Computed values

crystal & space group & system & functional & remark & result \\
\hline
InGaZnO$_{4}$ & P2/m & F$_\text{O}$–Li$_\text{Zn}$ complex, ordered-cation model, ground-state structure for each q & HSE06 & the supercell may bias an open shell's anisotropy; a charge isn't stable at this strain; not checked against measurements & strain-induced shift in formation energy under -2% in-plane biaxial strain on (001), q = +1, E$_{F}$ = E$_{VBM}$ 34 meV \\
amorphous SiO$_{2}$ surface with an OH density of 4.1 nm⁻² & - & (cyclopentadienyl)tris(dimethylamido)hafnium adsorbed on a full inhibitor layer of 1,3-dimethylimidazol-2-ylidene (bound by IMe + H* → C5H9N2*; 0.7 per nm²), supercell area of 1.45 nm² & optB88-vdW//r²SCAN+rVV10 & not checked against measurements; one patch of a glass that a learned potential made; the slab has a lower form & molecular adsorption energy (negative if bound) -0.89 eV \\